{"compound": "Cr₂HgBaO₈", "space_group": "R3̄", "method": "r2SCAN meta-GGA", "distance to the convex hull [meV atom⁻¹]": 27, "E_coh [eV atom⁻¹]": 4.61, "mass density [g/cm3]": 5.46, "energy of formation including the spin-orbit interaction [eV atom⁻¹]": -1.924}